Simulation summary

HISS run on Si replacing C near the interface between nitrided SiO2 and the 4H-SiC(11-20) substrate, 6.8 Å inside the 4H-SiC as measured from interface 2, site with 4 bonds to Si (remark: one site in one model; the same calculation in HSE06 missed its lab check) finished: defect level (+1/0) above EV of 4H-SiC = 0.45 eV